When Mg2CdSe2Te(1 0 0) surface (space group Cmc21) (thickness t = 13.0 Å) is calculated with DFT (PBEsol), the computed minimum direct energy gap is 2.168 eV.
When Rh3CuGa4(1 0 0) surface (space group I4/mmm) (thickness t = 8.0 Å) is calculated with DFT (r2SCAN), the density of states N(E) averaged over approximately E_F ± 0.2 eV is 0.345 states/eV per atom.
When NbMnRuIr(1 1 0) surface (space group F-43m) (thickness t = 8.7 Å) is calculated with DFT-LDA, the work function Φ is 4.89 eV.
When Ti5V3N2 (space group I4/mmm) is calculated with hybrid DFT (HSE06), the density of states N(E) averaged over approximately E_F ± 0.4 eV is 0.443 states/eV per atom, the Hill-averaged shear modulus G_H is 120.3 GPa, the VRH-averaged elastic modulus E is 301.9 GPa, the highest zone-center phonon frequency of the computed cell is 669.9 cm-1, the Poisson's ratio (Voigt–Reuss–Hill average) is 0.255 and the v_L (polycrystal) is 8.337 km/s.